Computed values

- SiO2/Si(001) stack (structure 3), Si vacancy (charge -1; spin moment 1 μB; 4.8 Å into the Si from the interface; nearest its centre are Si at 0.8 Å, Si at 2.1 Å and Si at 2.1 Å) in a stack: PBEsol on HSE06 geometries (remark: atoms' shifts narrowly missed their lab check; one small model of the interface; atoms move off their sites) initial-state Si 2p BE with the defect minus that without it, for one atom 0.8 Å from the defect center 0.49 eV, defect-induced initial-state Si 2p binding-energy shift for one atom 2.1 Å from the defect center (lower-valued of 2 site types at that distance) -0.40 eV, defect-induced Si 2p BE shift without final-state effects (one atom 2.1 Å from the defect center, higher signed value of the 2 site types there) -0.18 eV, initial-state Si 2p BE with the defect minus that without it, for one atom 2.3 Å from the defect center -0.37 eV, initial-state Si 2p BE with the defect minus that without it, for one atom 3.2 Å from the defect center 0.15 eV, defect-induced initial-state Si 2p binding-energy shift for one atom 3.5 Å from the defect center (lower-valued of 2 site types at that distance) -0.48 eV